Calculated properties

## CdI2 (cadmium iodide), isolated sheet, in-plane ε_xx = ε_yy = -3%
PBEsol+D3 results
E_strain: 13.40 meV/atom
average in-plane stress (tensile positive): -1.524 N/m

## SnSiC2 in P63mc, under uniaxial strain of +1.5% in the [11-20] direction
SevenNet-l3i5 (machine-learned potential) results
E_strain: 2.083 meV/atom
σ (uniaxial, tension positive): 3.352 GPa

## alpha-CsCl in Pm-3m, +0.75% biaxial strain in the (110) plane
PBE results
E_strain: 0.199 meV/atom
⟨σ_∥⟩ (tension positive): 0.184 GPa

## Mg2Pb3Se5 in I4/mmm, under uniaxial strain of +0.8% in the [100] direction
PET-OMat-S (machine-learned potential) results
E_strain: 0.291 meV/atom
σ (uniaxial, tension positive): 0.428 GPa

## Mg2HgZnO4 in P4mm, +1.2% shear strain between [110] and [001]
PBE results
E_strain: 0.202 meV/atom
shear component of the stress tensor: 0.459 GPa

## Sn2SSe in Pmm2, +2% equibiaxial strain in (001)
r2SCAN+SOC results
E_strain: 6.083 meV/atom
⟨σ_∥⟩ (tension positive): 1.832 GPa

## Ruddlesden-Popper Ba2ZrS4, -0.5% equibiaxial strain in (001)
PET-OMAD-S (machine-learned potential) results
E_strain: 0.569 meV/atom
⟨σ_∥⟩ (tension positive): -0.680 GPa

## InAlAsP in Pmm2, under uniaxial strain of -2% in the [100] direction
PET-OMAD-S (machine-learned potential) results
E_strain: 2.777 meV/atom
σ (uniaxial, tension positive): -1.847 GPa

## WMoSeTe3 in P3m1, -1% biaxial strain in the (0001) plane
rev-vdW-DF2 results
E_strain: 2.654 meV/atom
⟨σ_∥⟩ (tension positive): -1.726 GPa

## Sr6PbSnO2 in P4/mmm, under uniaxial strain of -1% in the [100] direction
LDA results
E_strain: 0.853 meV/atom
σ (uniaxial, tension positive): -1.007 GPa

## In2Ga2AlAs5 in R3m, +1% equibiaxial strain in (0001)
GFN1-xTB (tight binding) results
E_strain: 1.485 meV/atom
⟨σ_∥⟩ (tension positive): 0.955 GPa

## In3Se2S in Cm, +3% biaxial strain in the (001) plane
SevenNet-0+D3(BJ) (machine-learned potential) results
E_strain: 12.62 meV/atom
⟨σ_∥⟩ (tension positive): 2.193 GPa

## TiPtSi2 in Pmn21, +1.5% equibiaxial strain in (001)
SevenNet-l3i5 (machine-learned potential) results
E_strain: 2.995 meV/atom
⟨σ_∥⟩ (tension positive): 2.038 GPa

## Ga3AlO6 in Cm, under uniaxial strain of +0.75% in the [001] direction
GFN1-xTB (tight binding) results
E_strain: 0.332 meV/atom
σ (uniaxial, tension positive): 1.297 GPa

## Sr2HfTiO6 in Pmm2, under biaxial strain of +3% in the (001) plane, other dimensions fixed
MACE-MPA-0 (machine-learned potential) results
E_strain: 26.61 meV/atom
⟨σ_∥⟩ (tension positive): 9.809 GPa

## GeSiO4 in P21/c, -0.5% uniaxial strain along [100]
PET-OMAD-S (machine-learned potential) results
E_strain: 0.214 meV/atom
σ (uniaxial, tension positive): -1.592 GPa